{"formula": "monoclinic Pb4TeSO10", "sg": "Cm, No. 8", "xc": "GW (G0W0@PBE)", "computed Eg [eV]": 3.6}
{"formula": "Pd10ZnAg", "sg": "C2/m", "xc": "r²SCAN+SOC", "computed Eg [eV]": 0.0}
{"formula": "V3Mo", "case": "(100) thin film, ~9 Å slab cut parallel to {100} of the cubic parent structure, with Ta occupying the outermost V sites", "xc": "HSE06", "computed Eg [eV]": 0.0}
{"formula": "La6In2Sb", "case": "(10-10) thin film, slab thickness of about 8 Å, surface indexed in the ordered cell", "xc": "PBEsol", "computed Eg [eV]": 0.0}